First-principles data

| formula | case | theory | net Bader charge on the adsorbate [e] | work function change on adsorption [eV] | highest harmonic wavenumber of the adsorbate [cm-1] |
|---|---|---|---|---|---|
| COOH adsorbed on O-precovered Ru(0001) with 11.8 O atoms per nm² | supercell area of 1.02 nm² | rev-vdW-DF2 | -0.20 | -0.19 | 3419 |